Simulation summary

Q: What does r2SCAN+rVV10 give for the etch reaction AlF3(s) + NH3(g) → AlF3(NH3)(g) of bulk AlF3 [R-3c]?
A: The total reaction energy per atom removed is 1.56 eV.